[PBEsol+D3(BJ)] tetragonal CsKNa2SeTe (P4mm, tetragonal) (remark: doubtful: it includes the strain energy of another functional's geometry): ΔH_mix relative to K2Na2SeTe (P4mm) and Cs2Na2SeTe (P4mm) = 7.702 meV atom⁻¹